DFT results

## amorphous InGaZnO4 of low density (4.75 g/cm³), O vacancy (charge +1; the missing O was bonded to 2 In and 1 Ga; nearest metals Ga at 1.7 Å, In at 2.3 Å, In at 2.3 Å, Ga at 3.3 Å and Zn at 3.3 Å)
HSE06 results
remark: not checked against measurements; a learned potential made the glass
energy above the average of the two neighbouring charge states (positive values indicate a form that is never stable): 0.61 eV

## single interstitial Zn atom in a-Si₃N₄, net charge 0, mean of per-cell minimum-energy sites
r²SCAN results
remark: not checked against measurements; a learned potential made the glass; the guest binds to a flaw of the glass in some cells
E_sol (ref. bulk Zn): 0.69 eV
solution energy relative to an isolated Zn atom: -0.79 eV

## SiO₂ (amorphous, dried, strained and exposed Si, free OH: 1.4/nm²), O atom (bonded to O and Si of the surface) of adsorbed atomic O, adsorbed at an areal density of 0.69/nm²
r²SCAN ΔSCF on r²SCAN+rVV10 geometries results
remark: its lab check passed, but had no case like this; one small patch, and a learned potential made the glass; the surface is metastable, as it has a lower form; a bond of the surface opens
initial-state part of BE(O 1s) − BE(substrate O 1s): 1.56 eV

## pristine W(110), reaction pyridine → C5H4N* + H* (by C-H scission), 1.13 nm² surface unit cell, gas-phase pressure of 10 Pa
transition-state theory on r²SCAN+rVV10 results
remark: this method missed its lab check on sticking probabilities
Arrhenius E_a of the reaction from the adsorbed state at 250 °C: 0.67 eV
log10 of the first-order pre-exponential factor for reaction of the adsorbed species in s⁻¹ at 250 °C: 13.5
log10 of the rate constant from the adsorbed state in s⁻¹ at 250 °C: 7.0
log10 of the rate constant of the reverse reaction in s⁻¹ at 250 °C: 3.5
log10 of the reactive sticking coefficient at 250 °C: 0.0

## the aqueous cleavage of the Si-F bond of SiH3-F by acid hydrolysis with H3O⁺, 3 further explicit waters, etchant at 1 mol/L, associative path
ωB97M-V/C-PCM//B3LYP-D4 results
remark: this method missed its lab check; the change with temperature is unreliable; probably too high, as the hydronium must stay beside the bond
common logarithm of the transition-state theory (TST) rate per bond per second in 1 molar etchant at 80 °C: 0.7
common logarithm of the transition-state theory (TST) rate per bond per second in 1 molar etchant at 160 °C: 1.6

## BCl3 adsorbed on β-Si3N4(0001) with 6.0 NH2 and 6.0 NH per nm², coverage 0.67 per nm², intact
r²SCAN+rVV10 results
q_ads (Bader, net): -0.08 e
shift in the local vacuum level above the surface upon adsorption: 1.29 eV

## zinc-blende AlAs (F4̄3m), As-site O (O_{As}), q = -1, O relaxed off-site, no electron–phonon scattering, defect density 1e20 cm⁻³
PBEsol (partly with r²SCAN force constants) + T-matrix and Boltzmann transport results
remark: the same calculation in r2SCAN missed its lab check on dopants that give free carriers; the defect's scattering is probably a little low
mean phonon-defect scattering rate at 0.5 THz (force-constant perturbation only): 0.058 ns⁻¹
mean phonon-defect scattering rate at 1 THz (force-constant perturbation only): 1.2 ns⁻¹
mean phonon-defect scattering rate at 1.5 THz (force-constant perturbation only): 12 ns⁻¹
mean phonon-defect scattering rate at 2 THz (force-constant perturbation only): 62 ns⁻¹
mean phonon-defect scattering rate at 3 THz (force-constant perturbation only): 110 ns⁻¹
mean phonon-defect scattering rate at 4 THz (force-constant perturbation only): 120 ns⁻¹

## gas-phase dissociation TeMeBr⁺ → TeBr + CH3⁺
ωB97M-V//ωB97X-D3(BJ) results
remark: not checked against measurements
energy of dissociation at 0 K: 3.70 eV

## OH-terminated amorphous Al₂O₃ (7.2 OH nm⁻²), bis(ethylcyclopentadienyl)ruthenium adsorbed on a full inhibitor layer of bis(dimethylamino)dimethylsilane (bound by SiMe2(NMe2)2 + H* → SiC4H12N* + C2H7N; 1.8 per nm²), less one molecule per cell,, slab cell with a surface area of 1.11 nm²
transition-state theory on ωB97M-V//r²SCAN+rVV10 results
remark: not checked against measurements; one patch of a glass that a learned potential made; the slab has a lower form; with estimated vibrations
activation energy for molecular desorption from the Arrhenius equation at 250 °C: 1.19 eV
log10 of the first-order rate constant for molecular desorption in s⁻¹ at 150 °C: 4.0
log10 of the first-order rate constant for molecular desorption in s⁻¹ at 250 °C: 6.7
log10 of the first-order rate constant for molecular desorption in s⁻¹ at 350 °C: 8.6

## wurtzite AlN (P6₃mc), N antisite on the Al site (N_{Al}), total magnetization (μB): 1 for q = +3, 0 for q = +2, metastable minimum for q = +2
r²SCAN results
remark: one charge would lose its carrier to a band; from an extrapolated curve; such values missed their lab check
lattice relaxation energy in charge state +3, starting from the relaxed structure of charge state +2: 2.64 eV

## Ir_Mo in free-standing monolayer 2H-MoS₂
rev-vdW-DF2 results
remark: such values missed their lab check
trap level E_t − E_v (0/-): 1.39 eV
trap depth E_c − E_t (0/-): 0.34 eV
(0/-1) transition level referenced to vacuum: -4.77 eV

## two-atom system of uncharged Cl and Zr in free space, lowest electronic state found, relative to the separated-atom limit
scalar-relativistic MP2 results
remark: not checked against measurements; less sure, as one determinant describes the pair poorly
interatomic potential at 1.8 Å: -0.816 eV
interatomic potential at 2 Å: -3.627 eV